First-principles data

compound; case; functional; remark; result
a-SiO2 with a surface Si-CH3 concentration of 4.1 × 10¹⁴ cm⁻²; etch step (*O)2Si(CH3)2 + HF(g) → (*O)2SiF(CH3) + CH4(g) (HF replacing CH3), attack on the 1.84 Å bond of the Si with pre-reaction bonds to O (1.64, 1.65 Å) and C (1.84, 1.85 Å), in a cell of 1.45 nm²; transition-state theory on HSE06-D3(BJ)//r2SCAN+rVV10 with a CCSD(T) cluster correction; "r2SCAN+rVV10 missed its lab check on barriers; may include the release of crowding strain; one patch of a glass that a learned potential made; one site of one small amorphous model"; "base-10 logarithm of the reaction rate in s⁻¹ per unoccupied site, starting from the gaseous reactant at 1 Torr and 25 °C -26.6; base-10 logarithm of the reaction rate in s⁻¹ per unoccupied site, starting from the gaseous reactant at 1 Torr and 250 °C -14.2; base-10 logarithm of the reaction rate in s⁻¹ per unoccupied site, starting from the gaseous reactant at 1 Torr and 600 °C -7.5; log₁₀ of the surface reaction rate constant k (s⁻¹) from the adsorbed state at 25 °C -22.4; log₁₀ of the surface reaction rate constant k (s⁻¹) from the adsorbed state at 250 °C -7.9; log₁₀ of the surface reaction rate constant k (s⁻¹) from the adsorbed state at 600 °C -0.1"
SO2 adsorbed on Si(100)-(2×1), with one H on each dimer atom; coverage 0.85 per nm², reacted: 1 of its O on 1 Si, its S on 1 Si, inserted into a surface bond, and in the surface 1 Si-Si bond opened; RPBE-D3//r2SCAN+rVV10; "not checked against measurements; other products may be lower"; reactive adsorption energy relative to the gas-phase molecule (negative = exothermic) -0.62 eV
reaction Al(CH3CH(CH2)CH3)2(dmap)* → Al(CH3CH(CH2)CH3)(dmap)* + CH3CH(CH2)CH3* on Al-terminated θ-CuAl2(001); dmap: 1-dimethylamino-2-propoxide; harmonic transition-state theory on r2SCAN+rVV10//rev-vdW-DF2; the same calculation in rev-vdW-DF2 missed its lab check on barriers; "log10 of the rate constant of the forward reaction in s⁻¹ at 200 °C 4.1; log10 of the rate constant of the forward reaction in s⁻¹ at 300 °C 5.6; log10 of the rate constant of the forward reaction in s⁻¹ at 400 °C 6.7; log10(k_rev/s⁻¹) at 300 °C, per site at unit coverages 1.9; log10 of the reaction probability per gas-surface collision at 300 °C 0.0"
amorphous HfO2 with 6.7×10¹⁴ OH/cm²; reaction SiMe2(nBu)(NMe2) → SiMe2(nBu)* + NMe2* (SiMe2(nBu)(NMe2) = butyl(dimethylamino)dimethylsilane), simulation cell cross-section 1.19 nm²; HSE06-D3(BJ)//r2SCAN+rVV10; "r2SCAN+rVV10 missed its lab check on barriers; a lower path may exist; one patch of a glass that a learned potential made"; apparent activation energy relative to the separated reactants 0.18 eV
amorphous In-Zn-O with In:Zn = 1:5; O atom (bonded to 3 In and 1 Zn at 2.10 to 2.35 Å), melt-quench model no. 1, without defects; r2SCAN meta-GGA; "such values missed their lab check; a learned potential made the glass"; "nuclear quadrupole coupling constant C_Q of ¹⁷O 2.57 MHz; asymmetry η_Q of the quadrupole coupling tensor 0.88"
amorphous InGaZnO4 of low density (5.24 g/cm³); Zn atom (bonded to 4 O at 1.88 to 2.17 Å), defect-free, quenched sample 5; r2SCAN with semicore states; "such values missed their lab check; a learned potential made the glass"; C_Q (e²qQ/h) of ⁶⁷Zn -31.5 MHz
clean (0001) facet of Ru; "reaction [S]* + Ru(EtCp)2 → EtCp* + [S]Ru(EtCp) (Ru(EtCp)2 = bis(ethylcyclopentadienyl)ruthenium) at a full inhibitor layer of benzenethiol (bound by PhSH → C6H5* + S* + ½ H2; 1.9 per nm²), simulation cell cross-section 1.57 nm²"; optB88-vdW//r2SCAN+rVV10; "not checked against measurements; the separated products may be too high"; reaction energy from the separated reactants to the separated products 4.13 eV
gaseous NiF2⁺; cation of: nickel difluoride; ωB97M-V//ωB97X-D3(BJ); -; spin multiplicity of the ground state 4